First-principles data

Nb7Pt6 (R-3m) by SevenNet-0 (machine-learned potential) -> elastic stiffness c44 7.11 GPa, polycrystalline Poisson's ratio ν (Hill average) 0.443
Ag by GGA-PBEsol -> elastic stiffness c44 53.52 GPa [lab value: C44 = 43.7 GPa (single crystal, 293 K, isothermal)]
WMoSe6 (P4/mmm) by PET-OMAD-S (machine-learned potential) -> elastic stiffness c44 10.42 GPa, polycrystalline Poisson's ratio ν (Hill average) 0.359
RuCuAl2 (P4mm) by MACE-MPA-0 (machine-learned potential) -> elastic stiffness c44 86.44 GPa, polycrystalline Poisson's ratio ν (Hill average) 0.268, polycrystalline longitudinal sound velocity 6.242 km s⁻¹, isotropic aggregate V<sub>S</sub> 3.513 km s⁻¹, θ<sub>D</sub> from elastic constants 489.7 K
PtPdSbAs (P3m1, No. 156) by PET-OMAD-S (machine-learned potential) -> elastic stiffness c44 11.21 GPa, polycrystalline Poisson's ratio ν (Hill average) 0.433, polycrystalline longitudinal sound velocity 3.721 km s⁻¹, isotropic aggregate V<sub>S</sub> 1.278 km s⁻¹, θ<sub>D</sub> from elastic constants 162.2 K
Mn<sub>2</sub>PI (R-3m, No. 166) by SevenNet-0 (machine-learned potential) (remark: not the ground state; doubtful: it relaxed to a cell whose proportions differ from the given one's by over 8%) -> elastic stiffness c44 16.93 GPa, polycrystalline Poisson's ratio ν (Hill average) 0.251, polycrystalline longitudinal sound velocity 3.903 km s⁻¹, isotropic aggregate V<sub>S</sub> 2.250 km s⁻¹, θ<sub>D</sub> from elastic constants 268.8 K
Zr<sub>5</sub>TaC<sub>4</sub>Si<sub>2</sub> (P-3m1, No. 164) by PET-OMat-S (machine-learned potential) -> elastic stiffness c44 117.9 GPa
PdCoFe<sub>2</sub> (P4/mmm, No. 123) by PET-OMat-S (machine-learned potential) -> elastic stiffness c44 106.7 GPa, polycrystalline Poisson's ratio ν (Hill average) 0.331, polycrystalline longitudinal sound velocity 4.939 km s⁻¹, isotropic aggregate V<sub>S</sub> 2.482 km s⁻¹, θ<sub>D</sub> from elastic constants 355.3 K
2H-GaCuO<sub>2</sub> by PET-OMAD-S (machine-learned potential) -> elastic stiffness c44 24.09 GPa, polycrystalline Poisson's ratio ν (Hill average) 0.347, polycrystalline longitudinal sound velocity 6.130 km s⁻¹, isotropic aggregate V<sub>S</sub> 2.970 km s⁻¹, θ<sub>D</sub> from elastic constants 448.1 K
Ga<sub>3</sub>As<sub>2</sub>Sb (I-4m2, No. 119) by GGA-PBEsol (remark: doubtful: the k-mesh, or the interpolation on it, may be too coarse) -> elastic stiffness c44 43.70 GPa, polycrystalline Poisson's ratio ν (Hill average) 0.251, Vickers hardness predicted by an empirical model 5.309 GPa, polycrystalline longitudinal sound velocity 4.421 km s⁻¹, isotropic aggregate V<sub>S</sub> 2.548 km s⁻¹, θ<sub>D</sub> from elastic constants 289.7 K
HfMgO<sub>3</sub> (R32, No. 155) by MACE-MPA-0+D3(BJ) (machine-learned potential) -> elastic stiffness c44 79.08 GPa, polycrystalline Poisson's ratio ν (Hill average) 0.288, polycrystalline longitudinal sound velocity 6.010 km s⁻¹, isotropic aggregate V<sub>S</sub> 3.281 km s⁻¹, θ<sub>D</sub> from elastic constants 482.4 K
SnZnTi<sub>6</sub> (P-6m2, No. 187) by GGA-PBEsol (remark: doubtful) -> elastic stiffness c44 47.86 GPa, polycrystalline Poisson's ratio ν (Hill average) 0.318, polycrystalline longitudinal sound velocity 5.681 km s⁻¹, isotropic aggregate V<sub>S</sub> 2.934 km s⁻¹, θ<sub>D</sub> from elastic constants 383.9 K